Simulation summary

ThTe(110) (Pm-3m) with a Co2MnSi(110) (Fm-3m) overlayer, coincidence cell 2
functional: r2SCAN+rVV10
work of interfacial separation: 2.44 J/m²
shortest interatomic distance across the interface: 2.70 Å
contact potential difference: 2.17 eV

CdS(10-10) (P63mc) with an Ir3Si4(100) (Pnma) overlayer
functional: r2SCAN+rVV10
remark: this method failed a lab check: work of separation
work of interfacial separation: 1.28 J/m²

Ga2O3(0001) (R-3c) with an AlF3(0001) (R-3c) overlayer, coincidence cell 3
functional: r2SCAN+rVV10
work of interfacial separation: 1.81 J/m²
shortest interatomic distance across the interface: 1.88 Å
interface dipole: 2.19 eV

BaBiO3(10-1) (C2/m) with a Ba2BiSbO6(10-14) (R-3) overlayer
functional: r2SCAN+rVV10
work of interfacial separation: 1.84 J/m²
shortest interatomic distance across the interface: 2.00 Å
interface dipole: 0.0817 eV

Ni2Ge(100) (Pnma) with a MoC(10-11) (P-6m2) overlayer
functional: r2SCAN+rVV10
work of interfacial separation: 3.94 J/m²
shortest interatomic distance across the interface: 1.89 Å
contact potential difference: -0.796 eV

P-4m2 AlInP2(100) [zincblende (110)] on P63/mmc InSe(0001)
functional: r2SCAN+rVV10
work of interfacial separation: 0.209 J/m²
shortest interatomic distance across the interface: 3.36 Å
interface dipole: 0.0672 eV

BaO(100) (Fm-3m) with a Pt(100) (Fm-3m) overlayer, coincidence cell 2
functional: r2SCAN+rVV10
remark: this method failed a lab check: work of separation
work of interfacial separation: 1.46 J/m²

Im-3m Cr(110) on Fd-3m MgSc2S4(110)
functional: r2SCAN+rVV10
remark: this method failed a lab check: work of separation
work of interfacial separation: 1.53 J/m²

Ni5Ge3(001) (C2) with a NiS(11-20) (R3m) overlayer
functional: r2SCAN+rVV10
work of interfacial separation: 2.15 J/m²
shortest interatomic distance across the interface: 2.17 Å
contact potential difference: 0.935 eV

Cu(100) (Fm-3m) with a TaGe2(0001) (P6222) overlayer, coincidence cell 3
functional: r2SCAN+rVV10
work of interfacial separation: 3.22 J/m²
shortest interatomic distance across the interface: 2.42 Å
contact potential difference: -0.0827 eV

P21 Te2O5(10-1) on F-43m SiC(110)
functional: r2SCAN+rVV10
work of interfacial separation: 2.65 J/m²
shortest interatomic distance across the interface: 1.63 Å
interface dipole: 1.05 eV

TiB2(0001) (P6/mmm) with a NbIr3(111) (Pm-3m) overlayer
functional: r2SCAN+rVV10
work of interfacial separation: 6.01 J/m²
shortest interatomic distance across the interface: 2.28 Å
contact potential difference: -0.785 eV